Simulation summary

| Compound | Symmetry | Case | Theory | Remark | Result |
|---|---|---|---|---|---|
| hexagonal Nb3MnSe6 | No. 182 | Sb_Nb (site 2 of 2), 1 of 12 replaced | r2SCAN | - | density of states within about 0.4 eV of the Fermi level 0.386 states/eV per atom; net spin moment of the cell 17.79 μB; largest spin moment on one atom 4.368 μB |
| SrTl2SnCl6 | R3 | neutral Sr-on-Tl antisite (site 2 of 2), 30-atom cell, from the pure elements | PBEsol | - | defect formation energy -2.50 eV |
| hexagonal Cu3Sn2Bi | No. 194 | Ge_Sn, 1 of 12 replaced | LDA | - | density of states within about 0.4 eV of the Fermi level 0.394 states/eV per atom |
| orthorhombic YRuSi (010) surface | No. 62 | film 4.3 angstroms in thickness | BEEF-vdW | - | density of states within about 0.2 eV of the Fermi level 0.612 states/eV per atom |
| Cd2Hg2S3Te | Pm | neutral Hg-on-Te antisite, 32-atom cell, from the pure elements | PET-OMat-S (machine-learned potential) | - | defect formation energy 1.09 eV |
| monoclinic Zn3Cd5S8 | No. 8 | - | PBEsol | - | mean distance from Zn to its 4 nearest neighbours 2.346 Å; mean distance from Cd to its 4 nearest neighbours 2.514 Å |
| tetragonal LaYIn6 | No. 123 | Tl_In (next to 8 In, 2 La and 2 Y), 1 of 24 replaced | r2SCAN | - | lattice constant a 4.699 Å; lattice constant c 9.393 Å; mean distance from the doped site to its 12 nearest neighbours 3.340 Å; change in volume per atom 0.282 % |
| monoclinic lithium orthoantimonate (110) surface | No. 13 | film 7.6 angstroms in thickness | r2SCAN | - | electron affinity 2.76 eV |
| monoclinic Cd2Zn3S5 | No. 8 | V_S[0] (site 2 of 5), vs. pure elements, 30 atoms/cell | PBEsol | - | defect formation energy 3.33 eV |
| tetragonal SrMgZn (101) surface | No. 129 | film 7.9 angstroms in thickness | HSE03 | doubtful: it includes the strain energy of another functional's geometry | surface energy 0.69 J/m2 |
| wolframite-type NiMoO4 | P2/c | Ca substituting for Mo, 1 in 4 | PBEsol+DMFT | not the ground state | largest lasting moment of a d shell in the paramagnet 1.029 μB; largest instantaneous moment of a d shell 1.532 μB |
| rhombohedral MgAl2Se4 | No. 166 | sheet, number of layers: 2 | HSE06+D3 | - | calculated smallest direct gap 2.231 eV; hole mass (harmonic mean over directions) 0.579 m_e |
| monoclinic tungsten diphosphide | No. 12 | Ag_W, 10% Ag substitution | r2SCAN | - | lattice constant a 8.544 Å; lattice constant b 3.254 Å; lattice constant c 7.435 Å; mean distance from the doped site to its 11 nearest neighbours 2.826 Å; change in volume per atom 2.429 % |
| MoCrC | P3m1 | neutral Cr-on-Mo antisite, 27-atom cell | HSE06 | - | density of states within about 0.4 eV of the Fermi level 0.501 states/eV per atom |
| monoclinic InGa6P3Sb4 | No. 8 | Ga_Sb[0] (site 3 of 4), vs. pure elements, 42 atoms/cell | PBEsol | doubtful | defect formation energy 0.89 eV |
| tetragonal SmScGe | No. 139 | - | MACE-MPA-0 (machine-learned potential) | - | elastic constant C44 32.62 GPa; Poisson's ratio (Hill average) 0.234; longitudinal speed of sound in a polycrystal 4.244 km/s; transverse speed of sound in a polycrystal 2.501 km/s; elastic Debye temperature 285.1 K |
| LuVO4 | - | (001) film, about 8 Å thick (on the ordered crystal's own axes) | PBEsol | - | ionization energy 7.34 eV |
| tetragonal Cu8Si (100) surface | No. 139 | film 7.5 angstroms in thickness | PBEsol | - | surface energy 1.80 J/m2 |
| tetragonal Y2Pt9Ag | No. 123 | V_Y[0], vs. pure elements, 24 atoms/cell | HSE06 | doubtful: it includes the strain energy of another functional's geometry | defect formation energy 6.20 eV |
| monoclinic LaAuO3 (100) surface | No. 11 | film 11.4 angstroms in thickness | HSE06 | - | mean distance to the nearest neighbour 2.058 Å; distance between the film's outermost nuclei 9.935 Å; shortest distance between two atoms 1.966 Å |
| trigonal Pt3TeS2Se3 | No. 156 | V_Se[0] (site 3 of 3), vs. pure elements, 36 atoms/cell | r2SCAN+D3(BJ) | - | defect formation energy 2.05 eV |
| tetragonal NaLiBa2H6 | No. 123 | Na_Li[0], vs. pure elements, 40 atoms/cell | r2SCAN | - | defect formation energy 0.80 eV |
| rhombohedral PdNiF6 | No. 148 | Cu_Ni, 1 of 4 replaced | PBEsol | - | net spin moment of the cell 7 μB; largest spin moment on one atom 1.558 μB |
| Li3Ba2NbN4 | C2/c | (001) surface, 14.3 Å film | r2SCAN | - | electron affinity 1.06 eV |
| Mn4Ga4AlIn3 | Imm2 | - | PBEsol | not the ground state | net moment 0.51 μB/atom |
| tetragonal dichromium boride (101) surface | - | film 11.4 angstroms in thickness | PBEsol | - | surface energy 3.87 J/m2 |
| Li3YAs2 | - | (10-10) film, ~11 Å thick, indexed on the ordered crystal's axes, outermost Li replaced by Ag | vdW-DF-cx | - | electron affinity 4.59 eV |
| rhombohedral SrBi2O4 | No. 166 | sheet, number of layers: 2 | MS0 | - | electron affinity 1.94 eV |
| trigonal Cr2Al | No. 164 | - | HISS | - | calculated band gap 0.00 eV |
| MgAg3ZnGa | P21/m | - | WC | doubtful: it includes the strain energy of another functional's geometry | energy of formation -0.10 eV/atom |
| monoclinic Ba2Pd6BAs | No. 12 | H_i[0], vs. pure elements, 30 atoms/cell | r2SCAN+SOC | doubtful: it includes the strain energy of another functional's geometry | defect formation energy 0.01 eV |
| orthorhombic VMo11 | No. 71 | - | r2SCAN | - | density of states within about 0.4 eV of the Fermi level 0.556 states/eV per atom |